First-principles data

formula & space group & case & theory & surface energy [J/m²] \\
\hline
monoclinic Nd3CuO6 & C2/m & (111)-oriented surface & DFT (r2SCAN) & 0.7 \\
rhombohedral Rh2Si3Te3 & R-3 & (2-1-13)-oriented surface & r2SCAN+rVV10 & 1.1 \\
Pt2CuSn4 & R-3m & (10-14) surface & DFT (r2SCAN) & 0.8 \\
orthorhombic WPt2 & Cmcm & (010)-oriented surface & DFT (r2SCAN) & 2.2 \\